1. hcp Au [P63/mmc], +1% uniaxial strain along [11-20], other dimensions held: LDA (remark: without LO-TO splitting) highest Γ-point phonon frequency 158 cm^-1
2. AgCuAl2Te4 [I-4, #82]: r2SCAN (remark: without LO-TO splitting) highest Γ-point phonon frequency 320 cm^-1
3. BaCdAl [I4/mmm, #139]: PBEsol (remark: without LO-TO splitting) highest Γ-point phonon frequency 226 cm^-1
4. Ba2IrCu [R3m, #160]: optB88-vdW (remark: without LO-TO splitting) highest Γ-point phonon frequency 179 cm^-1
5. SnMo3S5Te3 [P3m1]: HSE06+D3(BJ) (remark: without LO-TO splitting) highest Γ-point phonon frequency 466 cm^-1
6. ordered Mg0.75Hg0.25Te [P-43m, #215]: HSE06 (remark: without LO-TO splitting) highest Γ-point phonon frequency 266 cm^-1
7. PSF3 [Pmn2_1, #31], at 1 GPa: PBEsol+D3 (remark: without LO-TO splitting) highest Γ-point phonon frequency 919 cm^-1
8. Zr3N2S [P6_3/mmc, #194]: PBEsol (remark: without LO-TO splitting) highest Γ-point phonon frequency 511 cm^-1